Task: estimate the DFT-PBEsol result for a neutral O vacancy (6-fold site) in Mg6MnO8 in Fm-3m (30-atom cell, from the pure elements).
Answer: E_form 6.68 eV